First-principles data

When NiMnO3 (R3c, No. 161) is calculated with r2SCAN+U, the volume per atom is 9.4 Å³/atom. We ran r2SCAN+rVV10 on KTlSe (P21/m) and found that its crystallographic density Dx is 5.31 g/cc, its energy relative to competing phases is -21 meV per atom and its E_coh is 2.87 eV per atom. When K4Pt3S5 (P63/mcm) is calculated with HSE, the theoretical band gap is 2.58 eV. When Ag3Cd3In (I4mm, No. 107) is calculated with r²SCAN, the transport spin polarization (negative if minority spins dominate) is 0.00 %, the min. plasma freq. over all directions is 7.25 eV, the largest principal plasma frequency is 7.76 eV, the ρ × λ is 12.2 10⁻¹⁶ Ω m², the ρ0λ along the optimal transport axis is 11.6 10⁻¹⁶ Ω m² and the resistivity × electron MFP, worst axis is 13.5 10⁻¹⁶ Ω m². When a (101)-oriented surface of CdZnP4 (C222_1, No. 20) is calculated with r²SCAN, the workfunction is 4.98 eV. We ran r²SCAN on CuAu-ordered GaAlN2 (P-4m2, No. 115) (temperature: 300) and found that its r2SCAN Boltzmann-transport lattice thermal conductivity κl along the best-conducting direction at 300 K is 158.46 W/m·K, its isotopically pure average lattice thermal conductivity at 300 K (r2SCAN, BTE) is 154.73 W/m·K, its relative weight of four-phonon processes in the scattering of heat-conducting phonons at 300 K (r2SCAN Boltzmann transport) is 2.0 %, its phonon mean free path at which the normalized cumulative κL reaches 0.5 (BTE with r2SCAN, T = 300 K) is 325.6 nm, its aa component of the lattice thermal conductivity tensor at 300 K (BTE with r2SCAN force constants) is 158.46 W/m·K and its b-axis lattice thermal conductivity at 300 K from the Boltzmann transport equation with r2SCAN is 158.46 W/m·K. When 1T-SiTe2 (P-3m1) is calculated with Eliashberg theory (on r2SCAN's linear response, with PBEsol's spin-orbit correction), the spread of the SC gap Δ(k) over the FS (r2SCAN, incl. any SOC correction) is 26 %, the London magnetic penetration depth of the defect-free crystal (r2SCAN plus any SOC correction) is 84 nm, the coherence length ξ of the defect-free superconductor from r2SCAN, with any correction for spin-orbit interaction is 92 nm, the λ⟨ω²⟩ (r2SCAN, with any SOC correction) is 220 meV² and the logarithmic average phonon frequency ω_log in r2SCAN, including any spin-orbit correction is 10.3 meV. We ran r2SCANh on Be3P2 (Ibam, No. 72) and found that its theoretical band gap is 1.75 eV.